DFT results

harmonic transition-state theory on r2SCAN+rVV10//rev-vdW-DF2 gives HCOOH(ads) → HCO(ads) + OH(ads) on Cp-precovered Mo(321) (2.4 (Cp) per nm²) (A = 1.67 nm²) (remark: the same calculation in rev-vdW-DF2 missed its lab check on clean surfaces' barriers; the layer rearranges into a lower form than its reference; the layer has a lower arrangement that the search missed) a log10(k_rev/s⁻¹) at 300 °C, per site at unit coverages of -4.2.
harmonic transition-state theory on rev-vdW-DF2 predicts that the reaction Rh(hfac)(CO)2* + H* → Rh(CO)2* + Hhfac* on Rh(111) (Hhfac: hexafluoroacetylacetone (enol), hfac: hexafluoroacetylacetonate) (remark: this method missed its lab check on barriers; a ligand is bound by another atom than usual; the saddle is only one stage's, and another may be higher; DFT didn't follow the whole path) has a log10(k_rev/s⁻¹) at 300 °C, per site at unit coverages of 4.9.
harmonic transition-state theory on rev-vdW-DF2 gives NiCl2* dissociation to NiCl* and Cl* on the Ni/Si-terminated NiSi(111) surface at a preadsorbed I coverage of 5.2 nm⁻² (A = 1.16 nm²) (remark: this method missed its lab check on clean surfaces' barriers; the layer rearranges into a higher form than its reference, and a lower one may exist; the barrier may be too high, as the path starts above the reactants' lowest state; the saddle has no imaginary mode on a rigid slab; the saddle is mainly another motion than the bond's breaking) a log10(k_rev/s⁻¹) at 300 °C, per site at unit coverages of 3.4.
harmonic transition-state theory on r2SCAN+rVV10//rev-vdW-DF2 gives the reaction hfac* → CF3CCHC(CF3)O* + O* on Al/Cu-terminated θ-CuAl2(101) (hfac: hexafluoroacetylacetonate) (remark: the same calculation in rev-vdW-DF2 missed its lab check on barriers; further bonds break past the saddle) a log10(k_rev/s⁻¹) at 300 °C, per site at unit coverages of -3.6.
harmonic transition-state theory on r2SCAN+rVV10//rev-vdW-DF2 gives the reaction Ir(EtCp)(chd)* → Ir(cyclo[C(CH2CH2)CHCHCHCH])(chd)* + H* on Ir(100) (chd: 1,3-cyclohexadiene) (remark: the same calculation in rev-vdW-DF2 missed its lab check on barriers; an adsorbate's ring lies on the surface, and has nearly left its metal) a log10(k_rev/s⁻¹) at 300 °C, per site at unit coverages of -30.0.
harmonic transition-state theory on RPBE//rev-vdW-DF2 gives the reaction Ru(dmbd)(CO)3* + O* → Ru(dmbd)(CO)2* + CO2* on Ru(10-15) (dmbd: 2,3-dimethylbutadiene) (remark: a bond is so stretched that an adsorbate may be little more than its pieces; the barrier may be far too high, as the path may not begin at the reactant's lowest pose; only an estimate, as no saddle converged) a log10(k_rev/s⁻¹) at 300 °C, per site at unit coverages of 1.6.
harmonic transition-state theory on r2SCAN+rVV10//rev-vdW-DF2 gives the reaction SiBr3CH3* → SiBr3* + CH3* on Sc/Si-terminated ScSi(010) (axes c < a < b) (remark: the same calculation in rev-vdW-DF2 missed its lab check on barriers; it probably has a faster way to split; only an estimate, as no saddle converged; a reactant or product has no intact minimum) a log10(k_rev/s⁻¹) at 300 °C, per site at unit coverages of 3.0.
harmonic transition-state theory on r2SCAN+rVV10//rev-vdW-DF2 gives Al(CH3CH(CH2)CH3)3Cl* → Al(CH3CH(CH2)CH3)3* + Cl* on the Al-terminated RuAl(100) surface (remark: the same calculation in rev-vdW-DF2 missed its lab check on barriers) a log10(k_rev/s⁻¹) at 300 °C, per site at unit coverages of 3.8.
harmonic transition-state theory on RPBE//rev-vdW-DF2 gives the cleavage of adsorbed SiH2Br2 into adsorbed SiHBr2 and one H adatom on the Si-terminated (021) face of TiSi2 in the C49 structure (lattice constants ordered a < c < b) (remark: the path may rise further; only an estimate, as no saddle converged) a log10(k_rev/s⁻¹) at 300 °C, per site at unit coverages of 0.9 and a log10 of the reaction probability per gas-surface collision at 300 °C of -12.1.
harmonic transition-state theory on rev-vdW-DF2 gives Al(CH3)2(ads) → Al(CH3)(ads) + CH3(ads) on CoAl(110) (Al/Co termination, Al precoverage 14.3 nm⁻²) (A = 0.91 nm²) (remark: this method missed its lab check on clean surfaces' barriers; no saddle, as the path falls straight to the products) a log10(k_rev/s⁻¹) at 300 °C, per site at unit coverages of 2.9.
harmonic transition-state theory on rev-vdW-DF2 predicts that the reaction NbCp2* + H* → Nb(Cp)* + CpH* on Si-terminated NbSi2(10-12) (remark: this method missed its lab check on barriers; a lower path, on which other bonds change too, may exist; the barrier may be far too high, as the path may not begin at the reactant's lowest pose; the path's real top is probably higher; only an estimate, as no saddle converged) has a log10(k_rev/s⁻¹) at 300 °C, per site at unit coverages of -8.9.
harmonic transition-state theory on optB88-vdW//rev-vdW-DF2 predicts that the reaction CoCp2* → Co(cyclo[CCHCHCHCH])(Cp)* + H* on Co/Si-terminated CoSi(100) (remark: the same calculation in rev-vdW-DF2 missed its lab check on barriers; an adsorbate's ring lies on the surface, and has nearly left its metal) has a log10(k_rev/s⁻¹) at 300 °C, per site at unit coverages of 2.8.
harmonic transition-state theory on rev-vdW-DF2 gives the reaction HI* → H* + I* on Ru/Si-terminated CsCl-type RuSi(110) precovered with 5.1 I per nm² (A = 0.97 nm²) (remark: this method missed its lab check on clean surfaces' barriers; the layer rearranges into a higher form than its reference, and a lower one may exist) a log10(k_rev/s⁻¹) at 300 °C, per site at unit coverages of 9.2.
harmonic transition-state theory on RPBE//rev-vdW-DF2 gives the reaction SiH2I2* → SiHI2* + H* on Si-terminated PtSi(011) (axes b < a < c) precovered with 5.1 F per nm² (1.58 nm² cell) a log10(k_rev/s⁻¹) at 300 °C, per site at unit coverages of 10.8.
harmonic transition-state theory on RPBE//rev-vdW-DF2 gives the reaction [CH3][N]1[SiH]2[N]([CH3])[C]12[CH3]* → [CH3][N]1[Si]2[N]([CH3])[C]12[CH3]* + H* on Ni(111) (remark: it probably has a faster way to split) a log10(k_rev/s⁻¹) at 300 °C, per site at unit coverages of 10.1 and a log10 of the reaction probability per gas-surface collision at 300 °C of 0.0.
harmonic transition-state theory on RPBE//rev-vdW-DF2 gives the bond-breaking step that turns adsorbed HCO into adsorbed CH plus oxygen adatom on Si/Ti-terminated Ti5Si3(0001) (remark: the program warned about an electronic state; an adsorbed atom has sunk below the surface) a log10(k_rev/s⁻¹) at 300 °C, per site at unit coverages of -10.0.
harmonic transition-state theory on r2SCAN+rVV10//rev-vdW-DF2 gives the dissociation of adsorbed WI2 into adsorbed WI and I on W(110) (remark: the same calculation in rev-vdW-DF2 missed its lab check on barriers; a pose with a barely broken bond is lower; the barrier may be too low, as DFT didn't follow the whole path) a log10(k_rev/s⁻¹) at 300 °C, per site at unit coverages of 12.5.
harmonic transition-state theory on rev-vdW-DF2 gives Si3H8* → SiH3SiHSiH3* + H* on the Si-terminated TaSi2(10-12) surface with 7.9 CH3/nm² preadsorbed (A = 1.53 nm²) (remark: this method missed its lab check on clean surfaces' barriers; the surface itself rearranges; the layer rearranges into a higher form than its reference, and a lower one may exist; an adsorbed state may be short-lived; the layer has a lower arrangement that the search missed; the saddle has no imaginary mode on a rigid slab; counts from the reactant's rearranged layer; the top may be too high, as its layer is in a higher form than the reactant's; the saddle is mainly another motion than the bond's breaking; further bonds break past the saddle) a log10(k_rev/s⁻¹) at 300 °C, per site at unit coverages of -5.5.
harmonic transition-state theory on rev-vdW-DF2 gives the reaction Co(EtCp)* + O* → Co(cyclo[C(CHCH3)CHCHCHCH])* + OH* on Co(0001) (remark: this method missed its lab check on barriers; an adsorbate's ring lies on the surface, and has nearly left its metal) a log10(k_rev/s⁻¹) at 300 °C, per site at unit coverages of 8.0.
harmonic transition-state theory on RPBE//rev-vdW-DF2 gives Si2H6* → SiH3SiH2* + H* on the Si-terminated CoSi2(111) surface with 5.4 SiCl/nm² preadsorbed (A = 1.12 nm²) (remark: an adsorbed state may be short-lived) a log10(k_rev/s⁻¹) at 300 °C, per site at unit coverages of 3.2.
harmonic transition-state theory on RPBE//rev-vdW-DF2 gives the elementary step Pt(CH3)2(CO)2* + * → Pt(CH3)(CO)2* + CH3* on Pt(111) (remark: a ligand is bound by another atom than usual) a log10(k_rev/s⁻¹) at 300 °C, per site at unit coverages of 2.3.
harmonic transition-state theory on r2SCAN+rVV10//rev-vdW-DF2 predicts that the surface reaction SiHCl2_ads → SiCl2_ads + H_ads on tetragonal MoSi2(110) terminated by both Mo and Si atoms (remark: the same calculation in rev-vdW-DF2 missed its lab check on barriers) has a log10(k_rev/s⁻¹) at 300 °C, per site at unit coverages of 10.2.
harmonic transition-state theory on optB88-vdW//rev-vdW-DF2 gives the reaction cyclo[CCCHCHCHCH]* → cyclo[CCCCHCHCH]* + H* on Si-terminated tetragonal WSi2(112) precovered with 14.5 Si per nm² (A = 1.24 nm²) (remark: the same calculation in rev-vdW-DF2 missed its lab check on clean surfaces' barriers; the surface itself rearranges; the layer rearranges into a lower form than its reference; the barrier may be far too high, as the path may not begin at the reactant's lowest pose; the search may have missed a lower arrangement of the layer) a log10(k_rev/s⁻¹) at 300 °C, per site at unit coverages of -4.9.
harmonic transition-state theory on RPBE//rev-vdW-DF2 predicts that the reaction SiH3Cl* → SiH3* + Cl* on Si-terminated IrSi(011) (axes b < a < c) precovered with 2.5 CH2CHCH2 per nm² (1.57 nm² cell) (remark: the saddle has no imaginary mode on a rigid slab; the layer rearranges into a higher form than its reference, and a lower one may exist; the saddle is mainly another motion than the bond's breaking; further bonds break past the saddle) has a log10(k_rev/s⁻¹) at 300 °C, per site at unit coverages of -4.0 and a log10 of the reactive uptake coefficient at 300 °C, excluding site blocking by the layer of -13.9.